DFT results

According to PBE+D3(BJ), Sb2AsClI2 (space group Pmc21, orthorhombic) has a formation energy of -0.42 eV per atom.
At the PBE+U level, Ba2LaMn4O8 (space group Cmmm) shows a formation energy of -2.55 eV per atom.
At the r²SCAN level, a 2D form of Ti3SnS8 (remark: doubtful: it includes the strain energy of another functional's geometry) shows a formation energy of -1.18 eV per atom.
At the GGA-PBEsol level, Na2SiO3 (space group Cmc21, orthorhombic) shows a formation energy of -2.41 eV per atom. When it is measured, the formation enthalpy is -1554.9 kJ/mol (298 K).
According to GGA-PBEsol, MgZnHF3 (space group Cmcm, orthorhombic) has a formation energy of -2.16 eV per atom.
At the GGA-PBEsol level, Cd2Hg2STe3 (space group Pm) shows a formation energy of -0.25 eV per atom.
At the revTPSS level, In4GaAlAs6 (space group P3m1) (remark: doubtful: it includes the strain energy of another functional's geometry) shows a formation energy of -0.21 eV per atom.
According to PET-OMat-S (machine-learned potential), Hg3Sb (space group Pmmm) has a formation energy of 0.08 eV per atom.
According to GGA-PBEsol, La2CuTiO6 (space group Fm-3m, cubic) has a formation energy of -2.81 eV per atom.
According to LDA, Hg2PCl (space group R3m) has a formation energy of -0.23 eV per atom.
According to GGA-PBEsol, pyrite-type RuO2 has a formation energy of -1.07 eV per atom. As measured, RuO2 (P42/mnm) has a formation enthalpy of -72.8 kcal/mol (298 K).
According to PBE+U, Cs2Cr4O9 (space group P42/m, tetragonal) has a formation energy of -1.96 eV per atom.